Calculated properties

Q: What does HISS give for Ca$_{2}$AlGaAs$_{2}$O$_{2}$ [#8] (remark: doubtful: it includes the strain energy of another functional's geometry)?
A: The energy of mixing from CaAlAsO and CaGaAsO in the P63mc structure is 1.002 meV/atom.